DFT results

| Formula | Symmetry | System | Method | Remark | Static dielectric constant ε0 | expt. |
|---|---|---|---|---|---|---|
| 2H-ScCuO₂ | - | -3% [11̄00] uniaxial strain | r2SCAN | - | 12 | - |
| CdS | #136 | -3.6% [110] uniaxial strain | PBEsol | doubtful | 9 | unstrained CdS (P63mc): static permittivity 8.9 (300 K) |
| CsKTe | #131 | - | SG4 | - | 8 | - |
| CdHe₂TiF₆ | #225 | - | PBEsol | - | 7 | - |
| SbVO4 | C2 | - | PBEsol | doubtful: two programs disagree under PBEsol | 18 | - |
| Cs₃Rb₃Cl₂Br₄ | #5 | - | PBEsol | - | 6 | - |
| NaBaTeF | #129 | - | r2SCAN+D3(BJ)-ATM | - | 10 | - |
| BeZnTe₂ | #31 | +1.2% [001] uniaxial strain | r2SCAN | - | 9 | - |
| GaAl5P5As | Cm | -2% biaxial strain in the (001) plane | r2SCAN | - | 10 | - |
| MgGa2SiAs4 | I-42m | - | r2SCAN | doubtful | 12 | - |
| KMg₄PAs₂ | #123 | - | PBEsol | doubtful | 17 | - |
| Ba₂SiS₄ | #11 | - | r2SCAN | - | 12 | - |
| MgSe | #156 | - | r2SCAN | - | 7 | - |
| triclinic BiTaO₄ | - | - | r2SCAN | - | 54 | BiTaO4 (phase not stated): static permittivity 43.5 (ceramic, microwave frequency) |
| beta-Ge3N4 | P63/m | +2.4% shear strain between [1-100] and [11-20] | PBEsol | - | 10 | Ge3N4 (phase not stated): static permittivity 6.5 (film) |
| CsLiSO₄ | #216 | - | PBEsol | - | 6 | - |
| Sr₂CdO₂ClBr | #107 | - | r2SCAN | - | 19 | - |
| LiSc2BiO6 | R3 | - | r2SCAN+D3(BJ) | - | 16 | - |
| MgTlSbCl₆ | #149 | - | PBEsol | - | 12 | - |
| ScSbF₆ | #12 | - | PBEsol | - | 15 | - |
| CuCdVO4 | Cmcm | - | PBEsol | doubtful: two programs disagree under PBEsol | 15 | - |
| LaNbO4 | I41/a | - | r2SCAN | - | 17 | LaNbO4 (C2/c): static permittivity 19.3 (ceramic, at microwave frequency) |
| CdMg₄O₅ | #119 | shear strain of +4.5% between the [001] and [100] directions | r2SCAN | - | 7 | - |
| Ba₂SrO₃ | #63 | - | r2SCAN | - | 20 | - |
| CaSiF6 | Fm-3m | on the lattice of CaTiF6 | PBEsol | - | 7 | - |
| CsK2InCl6 | R-3 | - | PBEsol | - | 6 | - |
| LiO | #136 | - | PBEsol | - | 6 | - |
| CaBiPO₆ | #149 | - | PBEsol | - | 13 | - |
| CaO | - | (111) plane strained biaxially by +1.6%, remaining dimensions unchanged | N12 | - | 18 | unstrained CaO (NaCl type, Fm-3m): static permittivity 12 |
| fluorite CeO₂ | - | shear strain of +1.5% between the [001] and [110] directions | r2SCAN+D3(BJ) | - | 28 | unstrained CeO2 (Fm-3m): static permittivity 26 (bulk) |
| CuZn₂AlS₄ | #82 | - | r2SCAN+D4 | - | 8 | - |
| ZnScAlSSe₃ | #1 | - | r2SCAN | - | 9 | - |